Computed values

Q: What does transition-state theory on r2SCAN+rVV10 (no better than guessing on published processes) give for the initial uptake of tricarbonyl(trimethylenemethane)ruthenium after the inhibitor aniline (100 Pa; a full layer wherever it stays) on bare Ru(0001) versus 4H-SiC(0001), with one OH on each top Si atom (precursor at 10 Pa) (remark: this method missed its lab check on sticking probabilities; first steps on ideal surfaces, not a film's selectivity; this approach missed its lab check on selectivity; uptake on Ru(0001) may be too high; uptake on hydroxylated SiC may be too high)?
A: The lg of the uptake rate on Ru(0001) relative to that on hydroxylated SiC, at 150 °C is 21.2, the lg of the uptake rate on Ru(0001) relative to that on hydroxylated SiC, at 250 °C is 17.8 and the lg of the uptake rate on Ru(0001) relative to that on hydroxylated SiC, at 350 °C is 15.6.